Simulation summary

According to r²SCAN+rVV10, GeSi2Te5 (No. 14) has a ΔH_f of -0.05 eV/atom. At the DFT (r2SCAN) level, Sc6Si (No. 63) (no spin) shows a ΔH_f of -0.24 eV/atom. According to DFT (r2SCAN), Y4InN5 (P2/m) has a ΔH_f of -1.51 eV/atom. According to DFT (r2SCAN), BaSrCu2S3 (No. 4) has a ΔH_f of -1.47 eV/atom. At the DFT (r2SCAN) level, Ag2GaBO4 (No. 2) shows a ΔH_f of -1.49 eV/atom. At the DFT (r2SCAN) level, Co7Si (No. 229) shows a ΔH_f of -0.11 eV/atom. According to r²SCAN+rVV10, HgGa2S2 (No. 58) has a ΔH_f of -0.60 eV/atom. At the r²SCAN+rVV10 level, La2GeTe4 (Pnma) shows a ΔH_f of -1.25 eV/atom.